DFT results

DFT-r2SCAN predicts that Se_S-Hᵢ in 2H-MoS₂ (space group P6₃/mmc) (2H polytype, experimental lattice constants, charge state +1) has a Bader charge of Mo (one atom 5.6 Å from the defect's centre) of 1.25 e.